Simulation summary

Formula	Space group	Case	Theory	Result
MgPd$_5$Zn$_2$	I4/mmm	-	HSE06	density of states within about 0.4 eV of the Fermi energy 0.164 states/eV per atom
Hf4O	C2/c	Zr substituting for Hf (14-fold site), 1 in 24	PBEsol	substitution energy E$_{sub}$ -0.1 eV